Computed values

formula	system	functional	remark	initial-state O 1s core-level binding energy shift relative to the O average in the defect-free film [eV]	initial-state O 1s core-level binding energy shift relative to the same atom in the defect-free structure [eV]
amorphous In-Ga-Zn oxide (In:Ga:Zn = 2:3:1)	O atom (bonded to 1 In and 2 Ga; 3.31 Å from the defect) at an O vacancy (charge +2; the missing O was bonded to 2 In and 2 Ga; nearest metals Ga at 2.2 Å, In at 2.4 Å, In at 2.5 Å, Ga at 3.0 Å and Ga at 3.3 Å)	r²SCAN	not checked against measurements; a learned potential made the glass; without the cell's charged background, about 0.2 eV higher per unit of positive charge; with the core hole its sign may differ	-0.17	0.14
amorphous Ga-Zn oxide (Ga:Zn = 2:1)	O atom (bonded to 2 Ga and 1 Zn; 3.15 Å from the defect) at an O vacancy holding one H (charge +1; as H on metal; the missing O was bonded to 2 Ga and 1 Zn; nearest metals Ga at 1.7 Å, Zn at 1.8 Å, Ga at 3.0 Å, Zn at 3.3 Å and Ga at 3.5 Å)	r²SCAN	not checked against measurements; a learned potential made the glass; without the cell's charged background, about 0.2 eV higher per unit of positive charge; with the core hole its sign may differ	-0.17	0.08
amorphous In-Ga-Zn-O (In:Ga:Zn = 2:1:3)	O atom (bonded to 1 Ga and 3 Zn; 3.28 Å from the defect) at an O vacancy (charge 0; the missing O was bonded to 3 In; nearest metals In at 1.9 Å, In at 2.0 Å, In at 2.6 Å, Ga at 2.7 Å and Ga at 3.2 Å)	r²SCAN	not checked against measurements; a learned potential made the glass; with the core hole its sign may differ	0.01	0.06
amorphous InGaO_x (In/Ga = 1/1)	O atom (bonded to 2 In and 2 Ga; 3.58 Å from the defect) at an O vacancy (charge 0; the missing O was bonded to 3 In and 1 Ga; nearest metals Ga at 1.5 Å, In at 2.0 Å, In at 2.4 Å, In at 2.5 Å and Ga at 3.5 Å)	r²SCAN	not checked against measurements; a learned potential made the glass; with the core hole its sign may differ	0.02	0.02